With r2SCAN + T-matrix and Boltzmann transport, we obtain for Cu on C's site in 3C-SiC (F-43m) (charge +2, 1 unpaired electron, no free-carrier scattering) (remark: this method missed its lab check on dopants that give free carriers; the defect's scattering is probably a little low; leaves out scattering by the defect's spin or reorientation; may not be converged in the phonon mesh; rough, as it's largely extrapolated to long waves; rough, as its electronic state depends on the k-points) a k$_L$ (300 K, defect conc. 1e21 cm⁻³) of 41.6 W/m-K.
Calculations on As on In's site in zinc-blende InP (F-43m) (charge +1, 1 unpaired electron, no free-carrier scattering) with PBEsol (partly with r2SCAN force constants) + T-matrix and Boltzmann transport (remark: the same calculation in r2SCAN missed its lab check on dopants that give free carriers; the defect's scattering is probably a little low; leaves out scattering by the defect's spin or reorientation; from a small supercell, whose images affect the defect strongly) yield a κ$_{lat}$(300 K) at a defect concentration of 1×10¹⁷ cm⁻³ of 50.9 W/m-K, a 300 K lattice thermal conductivity at a defect density of 1E18 cm-3 of 48.8 W/m-K, a κ$_{ph}$ (T = 300 K, n$_{def}$ = 1 × 10¹⁹ cm⁻³) of 37.6 W/m-K, a lattice contribution to the thermal conductivity at 300 K with 1 × 10²⁰ defects per cm³ of 19.1 W/m-K and a k$_L$ (300 K, defect conc. 1e21 cm⁻³) of 7.73 W/m-K.
With HSE06 (partly with r2SCAN force constants) + T-matrix and Boltzmann transport, we obtain for a W atom occupying an In lattice site in w-InN (charge +3, no free-carrier scattering, averaged over directions) (remark: the same calculation in r2SCAN missed its lab check on dopants that give free carriers; the defect's scattering is probably a little low; from a small supercell, whose images affect the defect strongly) a κ$_{lat}$(300 K) at a defect concentration of 1×10¹⁷ cm⁻³ of 132 W/m-K, a 300 K lattice thermal conductivity at a defect density of 1E18 cm-3 of 127 W/m-K, a κ$_{ph}$ (T = 300 K, n$_{def}$ = 1 × 10¹⁹ cm⁻³) of 102 W/m-K, a lattice contribution to the thermal conductivity at 300 K with 1 × 10²⁰ defects per cm³ of 54.1 W/m-K and a k$_L$ (300 K, defect conc. 1e21 cm⁻³) of 20.2 W/m-K.
Calculations on a substitutional Zn atom in C (Fd-3m) (neutral, 2 unpaired electrons) with PBEsol (partly with r2SCAN force constants) + T-matrix and Boltzmann transport (remark: the same calculation in r2SCAN missed its lab check; leaves out scattering by the defect's spin or reorientation; rough, as it's largely extrapolated to long waves; rough, as its spin state depends on the k-points) yield a k$_L$ (300 K, defect conc. 1e21 cm⁻³) of 46.8 W/m-K.
Calculations on N on O's site in monoclinic HfO2 (P21/c) (threefold O site, charge +4, 1 unpaired electron, N relaxed off the site, like an interstitial beside a vacancy, no free-carrier scattering, 1e20 defects/cm³, averaged over directions) with r2SCAN + T-matrix and Boltzmann transport (remark: this method missed its lab check on dopants that give free carriers; leaves out scattering by the defect's spin or reorientation; the host's anharmonic force constants fit less well than usual) yield a phonon thermal conductivity at 300 K with the defect's mass mismatch but unchanged force constants of 13.0 W/m-K.
Calculations on a Hf atom occupying a Si lattice site in β-Si$_3$N$_4$ (charge -2, no free-carrier scattering, 1e20 defects/cm³, averaged over directions) with PBEsol (partly with r2SCAN force constants) + T-matrix and Boltzmann transport (remark: the same calculation in r2SCAN missed its lab check on dopants that give free carriers; the defect's scattering is probably a little low; this method makes the pure crystal's conductivity far too high) yield a lattice thermal conductivity κ$_L$ at 300 K including only the force-constant perturbation of the defect of 62.0 W/m-K.
With PBEsol (partly with r2SCAN force constants) + T-matrix and Boltzmann transport, we obtain for a Fe atom occupying a Ga lattice site in ZnInGaO$_4$ (R3m) (ordered model, charge +1, 4 unpaired electrons, no free-carrier scattering, 1e20 defects/cm³) (remark: the same calculation in r2SCAN missed its lab check on dopants that give free carriers; the defect's scattering is probably a little low; leaves out scattering by the defect's spin or reorientation; the change in the bonds probably reaches beyond the atoms calculated; the real, disordered material conducts heat much less well) a phonon thermal conductivity parallel to the c-axis at T = 300 K of 16.4 W/m-K.
With r2SCAN + T-matrix and Boltzmann transport, we obtain for interstitial P in c-BAs (charge +1, no free-carrier scattering) (remark: this method missed its lab check on dopants that give free carriers) a κ$_{lat}$(300 K) at a defect concentration of 1×10¹⁷ cm⁻³ of 1410 W/m-K, a 300 K lattice thermal conductivity at a defect density of 1E18 cm-3 of 1120 W/m-K, a κ$_{ph}$ (T = 300 K, n$_{def}$ = 1 × 10¹⁹ cm⁻³) of 425 W/m-K and a lattice contribution to the thermal conductivity at 300 K with 1 × 10²⁰ defects per cm³ of 86.7 W/m-K.
Calculations on a N atom occupying an O lattice site in wurtzite ZnO (P6$_3$mc) (neutral, 1 unpaired electron, 1e20 defects/cm³, averaged over directions) with PBEsol (partly with r2SCAN force constants) + T-matrix and Boltzmann transport (remark: the same calculation in r2SCAN missed its lab check; leaves out scattering by the defect's spin or reorientation; the change in the bonds probably reaches beyond the atoms calculated; sensitive to a small gap between the defect's levels) yield a phonon thermal conductivity at 300 K with the defect's mass mismatch but unchanged force constants of 46.4 W/m-K and a lattice thermal conductivity κ$_L$ at 300 K including only the force-constant perturbation of the defect of 41.5 W/m-K.
With r2SCAN + T-matrix and Boltzmann transport, we obtain for interstitial Mg in zinc-blende GaSb (F-43m) (charge +2, no free-carrier scattering, 1e20 defects/cm³) (remark: this method missed its lab check on dopants that give free carriers; the defect's scattering is probably a little low) a κ$_L$ (300 K, boundary MFP 20 nm) of 3.76 W/m-K, a κ$_L$ (300 K, boundary MFP 100 nm) of 8.26 W/m-K and a κ$_L$ (300 K, boundary MFP 1000 nm) of 17.8 W/m-K.
Calculations on a B atom occupying an O lattice site in α-BeO (charge -3, no free-carrier scattering, 1e20 defects/cm³, averaged over directions) with PBEsol (partly with r2SCAN force constants) + T-matrix and Boltzmann transport (remark: the same calculation in r2SCAN missed its lab check on dopants that give free carriers; the defect's scattering is probably a little low) yield a lattice thermal conductivity κ$_L$ at 300 K including only the force-constant perturbation of the defect of 142 W/m-K.
With PBEsol (partly with r2SCAN force constants) + T-matrix and Boltzmann transport, we obtain for a Se atom occupying an O lattice site in rutile SnO$_2$ (neutral, Se relaxed off the site, averaged over directions) (remark: the same calculation in r2SCAN missed its lab check) a κ$_{lat}$(300 K) at a defect concentration of 1×10¹⁷ cm⁻³ of 38.3 W/m-K, a 300 K lattice thermal conductivity at a defect density of 1E18 cm-3 of 38.1 W/m-K, a κ$_{ph}$ (T = 300 K, n$_{def}$ = 1 × 10¹⁹ cm⁻³) of 36.2 W/m-K, a lattice contribution to the thermal conductivity at 300 K with 1 × 10²⁰ defects per cm³ of 26.1 W/m-K and a k$_L$ (300 K, defect conc. 1e21 cm⁻³) of 11.9 W/m-K.
Calculations on a W atom occupying a Ga lattice site in wurtzite GaN (charge +1, 2 unpaired electrons, no free-carrier scattering, 1e20 defects/cm³, averaged over directions) with PBEsol (partly with r2SCAN force constants) + T-matrix and Boltzmann transport (remark: the same calculation in r2SCAN missed its lab check on dopants that give free carriers; the defect's scattering is probably a little low; leaves out scattering by the defect's spin or reorientation; from a small supercell, whose images affect the defect strongly) yield a κ$_L$ (300 K, boundary MFP 20 nm) of 15.7 W/m-K, a κ$_L$ (300 K, boundary MFP 100 nm) of 32.4 W/m-K and a κ$_L$ (300 K, boundary MFP 1000 nm) of 52.9 W/m-K.
With r2SCAN + T-matrix and Boltzmann transport, we obtain for interstitial W in zinc-blende BP (neutral) (remark: this method missed its lab check; rough, as it's largely extrapolated to long waves; rough, as a distortion around the defect is nearly unstable; its structure depends on the supercell's size) a k$_L$ (300 K, defect conc. 1e21 cm⁻³) of 15.5 W/m-K.
Calculations on a Be atom occupying an In lattice site in bixbyite In$_2$O$_3$ (Ia-3) (C2-symmetric In site, charge +3, Be relaxed off the site, no free-carrier scattering, 1e20 defects/cm³) with PBEsol (partly with r2SCAN force constants) + T-matrix and Boltzmann transport (remark: the same calculation in r2SCAN missed its lab check on dopants that give free carriers; the defect's scattering is probably a little low) yield a κ$_L$ (300 K, boundary MFP 20 nm) of 2.94 W/m-K, a κ$_L$ (300 K, boundary MFP 100 nm) of 4.56 W/m-K and a κ$_L$ (300 K, boundary MFP 1000 nm) of 7.49 W/m-K.
With r2SCAN + T-matrix and Boltzmann transport, we obtain for interstitial Mg in wurtzite AlN (P63mc) (neutral, 1e20 defects/cm³) (remark: this method missed its lab check) a 300 K lattice thermal conductivity k$_{⊥c}$ of 128 W/m-K and a phonon thermal conductivity parallel to the c-axis at T = 300 K of 113 W/m-K.
With HSE06 (partly with r2SCAN force constants) + T-matrix and Boltzmann transport, we obtain for a Cd atom occupying an In lattice site in zinc-blende InAs (charge -1, no free-carrier scattering, 1e20 defects/cm³) (remark: the same calculation in r2SCAN missed its lab check on dopants that give free carriers) a phonon thermal conductivity at 300 K with the defect's mass mismatch but unchanged force constants of 27.2 W/m-K.
Calculations on a Hf atom occupying a Mg lattice site in MgO (Fm-3m) (charge +1, 1 unpaired electron, no free-carrier scattering, 1e20 defects/cm³) with HSE06 (partly with r2SCAN force constants) + T-matrix and Boltzmann transport (remark: the same calculation in r2SCAN missed its lab check on dopants that give free carriers; the defect's scattering is probably a little low; leaves out scattering by the defect's spin or reorientation) yield a lattice thermal conductivity κ$_L$ at 300 K including only the force-constant perturbation of the defect of 42.8 W/m-K.
With PBEsol (partly with r2SCAN force constants) + T-matrix and Boltzmann transport, we obtain for H on O's site in alpha-Al2O3 (R-3c) (charge -2, 1 unpaired electron, H relaxed off the site, like an interstitial beside a vacancy, no free-carrier scattering, 1e20 defects/cm³) (remark: the same calculation in r2SCAN missed its lab check on dopants that give free carriers; the defect's scattering is probably a little low; leaves out scattering by the defect's spin or reorientation) a 300 K lattice thermal conductivity k$_{⊥c}$ of 23.1 W/m-K and a phonon thermal conductivity parallel to the c-axis at T = 300 K of 22.4 W/m-K.
Calculations on an Au atom occupying a Ga lattice site in zinc-blende GaAs (neutral, 2 unpaired electrons, 1e20 defects/cm³) with PBEsol (partly with r2SCAN force constants) + T-matrix and Boltzmann transport (remark: the same calculation in r2SCAN missed its lab check; leaves out scattering by the defect's spin or reorientation; rough, as its electronic state depends on the k-points) yield a κ$_L$ (300 K, boundary MFP 20 nm) of 4.48 W/m-K, a κ$_L$ (300 K, boundary MFP 100 nm) of 7.68 W/m-K and a κ$_L$ (300 K, boundary MFP 1000 nm) of 11.3 W/m-K.
With r2SCAN + T-matrix and Boltzmann transport, we obtain for interstitial Co in Ge-I (charge +1, 2 unpaired electrons, no free-carrier scattering, 1e20 defects/cm³) (remark: this method missed its lab check on dopants that give free carriers; leaves out scattering by the defect's spin or reorientation) a κ$_{lat}$ at 300 K with defect-induced IFC changes alone (defect mass set to zero) of 52.7 W/m-K.
With PBEsol (partly with r2SCAN force constants) + T-matrix and Boltzmann transport, we obtain for a Ba atom occupying a Ga lattice site in beta-Ga$_2$O$_3$ (tetrahedral Ga site, charge -1, no free-carrier scattering, 1e20 defects/cm³, averaged over directions) (remark: the same calculation in r2SCAN missed its lab check on dopants that give free carriers; the defect's scattering is probably a little low) a κ$_L$ (300 K, boundary MFP 20 nm) of 4.40 W/m-K, a κ$_L$ (300 K, boundary MFP 100 nm) of 6.06 W/m-K and a κ$_L$ (300 K, boundary MFP 1000 nm) of 8.21 W/m-K.
Calculations on Au on Ge's site in zinc-blende GeSi (F-43m) (ordered model, charge +1, no free-carrier scattering) with r2SCAN + T-matrix and Boltzmann transport (remark: this method missed its lab check on dopants that give free carriers; rough, as it's largely extrapolated to long waves; rough, as its electronic state depends on the k-points; the real, disordered material conducts heat much less well) yield a k$_L$ (300 K, defect conc. 1e21 cm⁻³) of 4.82 W/m-K.
Calculations on a substitutional Sr atom in c-Si (charge +1, 1 unpaired electron, Sr relaxed off the site, no free-carrier scattering, 1e20 defects/cm³) with r2SCAN + T-matrix and Boltzmann transport (remark: this method missed its lab check on dopants that give free carriers; leaves out scattering by the defect's spin or reorientation; rough, as its spin state depends on the k-points; rough, as an atom is too loosely held to be harmonic) yield a κ$_L$ (300 K, boundary MFP 20 nm) of 11.4 W/m-K, a κ$_L$ (300 K, boundary MFP 100 nm) of 19.0 W/m-K and a κ$_L$ (300 K, boundary MFP 1000 nm) of 25.7 W/m-K.
Calculations on N on Sb's site in AlSb (F-43m) (charge -1, 1 unpaired electron, no free-carrier scattering) with r2SCAN + T-matrix and Boltzmann transport (remark: this method missed its lab check on dopants that give free carriers; the defect's scattering is probably a little low; leaves out scattering by the defect's spin or reorientation) yield a κ$_{lat}$(300 K) at a defect concentration of 1×10¹⁷ cm⁻³ of 62.5 W/m-K, a 300 K lattice thermal conductivity at a defect density of 1E18 cm-3 of 60.2 W/m-K, a κ$_{ph}$ (T = 300 K, n$_{def}$ = 1 × 10¹⁹ cm⁻³) of 47.4 W/m-K, a lattice contribution to the thermal conductivity at 300 K with 1 × 10²⁰ defects per cm³ of 23.4 W/m-K and a k$_L$ (300 K, defect conc. 1e21 cm⁻³) of 8.21 W/m-K.
Calculations on a N atom occupying a Se lattice site in zinc-blende ZnSe (F-43m) (charge -1, no free-carrier scattering, 1e20 defects/cm³) with PBEsol (partly with r2SCAN force constants) + T-matrix and Boltzmann transport (remark: the same calculation in r2SCAN missed its lab check on dopants that give free carriers; the defect's scattering is probably a little low) yield a lattice thermal conductivity κ$_L$ at 300 K including only the force-constant perturbation of the defect of 15.4 W/m-K.
Calculations on a Si atom occupying a Zr lattice site in baddeleyite (ZrO$_2$) (neutral, Si relaxed off the site, averaged over directions) with HSE06 (partly with r2SCAN force constants) + T-matrix and Boltzmann transport (remark: the same calculation in r2SCAN missed its lab check; the host's anharmonic force constants fit less well than usual) yield a κ$_{lat}$(300 K) at a defect concentration of 1×10¹⁷ cm⁻³ of 10.6 W/m-K, a 300 K lattice thermal conductivity at a defect density of 1E18 cm-3 of 10.6 W/m-K, a κ$_{ph}$ (T = 300 K, n$_{def}$ = 1 × 10¹⁹ cm⁻³) of 10.3 W/m-K, a lattice contribution to the thermal conductivity at 300 K with 1 × 10²⁰ defects per cm³ of 8.45 W/m-K and a k$_L$ (300 K, defect conc. 1e21 cm⁻³) of 4.53 W/m-K.